trigonal Bi$_2$Sn$_5$S$_8$ (#164)
functional: r²SCAN+rVV10
permittivity at 633 nm (ε1): 21
permittivity at 633 nm (ε2): 20

tetragonal Ca$_2$AgAl$_4$Si$_3$ (#115)
functional: r2SCAN
permittivity at 633 nm (ε1): 0.93
permittivity at 633 nm (ε2): 21

orthorhombic Ti$_5$Mo$_3$ (#25)
functional: r2SCAN
permittivity at 633 nm (ε1): -1.0
permittivity at 633 nm (ε2): 25

PdPt4Cu4 (I4/mmm)
functional: r2SCAN
permittivity at 633 nm (ε1): -15
permittivity at 633 nm (ε2): 17